Calculated properties

DFT-r2SCAN run on Au3CuCa2Ge4 (#115) finished: unscreened Drude plasma frequency ħω_p = 5.33 eV, lowest unscreened intraband plasma energy over electric-field directions = 5.13 eV, lowest-energy plasmon = 13.62 eV, negative of the ratio of the real to the imaginary part of the permittivity at 633 nm = 0.63, solar absorptance α_s (opaque) = 37 %, daylight transmission at 10 nm thickness = 47 %
DFT-r2SCAN run on Os2Na2O7 (#74) finished: Fermi-level density of states g(E_F) in the presence of SOC = 0.18 per eV per atom, cohesion energy calculated with SO coupling = 4.83 eV per atom